Formula, Symmetry, Case, Method, Result
Mo4CoGaSe7S, R3m, -, r2SCAN meta-GGA, maximum local spin moment 1.460 Bohr magnetons
NiCuSn4, "P4/mmm, tetragonal", "substitutional In on the Sn site, 1 in 16", DFT (PBEsol), energy of substitution -0.09 eV